Calculations on the reaction O-Zr(NEtMe)3* + H2O → O-Zr(NEtMe)2(OH)* + HNEtMe (co-reactant's ligand exchange; following O-H* + Zr(NEtMe)4 → O-Zr(NEtMe)3* + HNEtMe; the grafted Zr is bonded to one O and one OH of the surface) on a-Ta2O5 with 4.7 OH/nm² (cell cross-section 1.27 nm² parallel to the surface) with r2SCAN+rVV10 (remark: one patch of a glass that a learned potential made; other bonds change too; the saddle covers only a later part of the step) yield a R(Zr-O) in the transition-state geometry, new bond of 2.21 Å, a R(H-O) in the transition-state geometry, new bond of 1.26 Å, a R(H-N) in the transition-state geometry, new bond of 1.03 Å, a TS bond length of the shorter of the two O–H bonds that are cleaved of 1.16 Å, a transition-state interatomic distance of the O–H bond broken in the reaction, larger of two values of 1.87 Å and a transition-state interatomic distance of the Zr–N bond broken in the reaction of 2.37 Å.